With HSE06 with spin-orbit coupling, we obtain for TlGe3TeBr5 (space group No. 156) a HSE06 lowest direct band gap minus fundamental band gap, both including spin–orbit coupling of 0.18 eV and a valley splitting at the valence band maximum (HSE06) of 201 meV.

With HSE06 with spin-orbit coupling, we obtain for Tl2CdAs2Te5 (space group P3m1) a HSE06 lowest direct band gap minus fundamental band gap, both including spin–orbit coupling of 0.19 eV and a valley splitting at the valence band maximum (HSE06) of 85 meV.

With HSE06 with spin-orbit coupling, we obtain for BaPtSe (space group No. 198) a HSE06 lowest direct band gap minus fundamental band gap, both including spin–orbit coupling of 0.47 eV and a valley splitting at the valence band maximum (HSE06) of 142 meV.

Calculations on Ba4SbTe2F7 (space group No. 160) with HSE06 with spin-orbit coupling yield a HSE06 lowest direct band gap minus fundamental band gap, both including spin–orbit coupling of 0.46 eV and a valley splitting at the valence band maximum (HSE06) of 138 meV.

Calculations on PbHgSeS (space group No. 156) with HSE06 with spin-orbit coupling yield a HSE06 lowest direct band gap minus fundamental band gap, both including spin–orbit coupling of 0.14 eV and a valley splitting at the valence band maximum (HSE06) of 84 meV.